Calculated properties

Q: What does DFT-r2SCAN give for Zn2In2O5 (R3m)?
A: The lattice constant a is 6.865 Å and the lattice constant c is 34.10 Å.